Simulation summary

We ran ωB97M-V//ωB97X-D3(BJ) on the gas-phase dissociation Ge(SiMe3)Cl3 → Ge(SiMe3)Cl2 + Cl (remark: not checked against measurements) and found that its bond dissociation energy at 0 K is 3.91 eV.
When the gas-phase dissociation MoO2Cl(NMe2) → MoOCl(NMe2) + O is calculated with B2GP-PLYP-D3(BJ)//ωB97X-D3(BJ) (remark: not checked against measurements; a ground state's spin is unsure), the bond dissociation energy at 0 K is 6.89 eV.
We ran B2GP-PLYP-D3(BJ)//ωB97X-D3(BJ) on the gas-phase dissociation BMe(NMe2) → BMe + NMe2 (remark: not checked against measurements) and found that its bond dissociation energy at 0 K is 4.22 eV.
When the gas-phase dissociation ZrO2 → ZrO + O is calculated with r2SCAN-D4//ωB97X-D3(BJ) (remark: not checked against measurements; a ground state's spin is unsure), the bond dissociation energy at 0 K is 6.63 eV.
When the gas-phase dissociation Zr(MeCp) → Zr + MeCp is calculated with PBE0-D3(BJ)//ωB97X-D3(BJ) (remark: not checked against measurements; a ground state's spin is unsure; an atom's spin-orbit lowering may be too small), the bond dissociation energy at 0 K is 4.35 eV.
When the gas-phase dissociation nPrNH2 → nPr + NH2 (parent molecule: propylamine) is calculated with CCSD(T)//ωB97X-D3(BJ) (remark: not checked against measurements), the bond dissociation energy at 0 K is 3.58 eV.
When the gas-phase dissociation SnCl2(NH2) → SnCl(NH2) + Cl is calculated with B2GP-PLYP-D3(BJ)//ωB97X-D3(BJ) (remark: not checked against measurements), the bond dissociation energy at 0 K is 1.83 eV.
When the gas-phase dissociation HfCpCl3 → HfCpCl2 + Cl is calculated with PBE0-D3(BJ)//ωB97X-D3(BJ) (remark: not checked against measurements), the bond dissociation energy at 0 K is 4.99 eV.